Formula	Symmetry	System	Functional	Remark	Work function Φ [eV]
(100)-oriented TbRu₂P₂ surface	I4/mmm	4.0 Å thin film	HISS	doubtful	4.37
NbV3Te8	R-3m	sheet, 1 layer	BEEF-vdW	doubtful: the cells may differ in a second way, such as a distortion that only some of them made, so their differences needn't come from the stated change	4.89
Rh5Ge2Si	Pbam	(100) surface, 13.4 Å film	EV93	-	3.95
(110)-oriented GaAlBi₂ surface	I4̄2d	6.7 Å thin film	MS-B86bl	-	4.29